Calculated properties

crystal, space group, method, mean atomic volume [A^3/atom]
tetragonal CGe₂La₂Sc₂, "I4/mmm, No. 139", r²SCAN, 23.1